Simulation summary

TlPbH2Cl8 (P-1); r²SCAN+rVV10; calculated E$_{g}$: 0.00 eV
SrLa5F17 (Cm); HSE06; calculated E$_{g}$: 8.88 eV
TlHgO(PO$_{4}$) (C2/c, No. 15); HSE06; calculated E$_{g}$: 2.20 eV
YCBr (C2/m, No. 12); HSE06; calculated E$_{g}$: 0.00 eV; vs experimental value: band gap = 0 eV (a metal, no gap)